When hexagonal YCu2Al3 (P6/mmm) (strained +1.5% in shear between [0001] and [11-20]) is calculated with DFT (PBEsol), the N(E) within ~0.2 eV of EF is 0.263 states/eV per atom, the strain energy Es is 0.951 meV atom⁻¹ and the shearing stress is 1.257 GPa.